Task: estimate the RPBE//rev-vdW-DF2 result for the elementary step cyclo[CCCH2CH2CCHCH2CH2]* + O* -> cyclo[CCCH2CH2CCCH2CH2]* + OH* on the Ir(100) surface.
Answer: reaction barrier referenced to the separately adsorbed reactants 1.12 eV

Q: What does r2SCAN+rVV10//rev-vdW-DF2 give for Hf(NH)I2* + H* -> Hf(NH)I* + HI* on Hf/N-terminated HfN (100) (remark: the same calculation in rev-vdW-DF2 missed its lab check; a lower minimum lies just before the saddle; the saddle is mainly another motion than the bond's breaking; a reactant or product has no intact minimum)?
A: The reaction barrier referenced to the separately adsorbed reactants is 3.43 eV.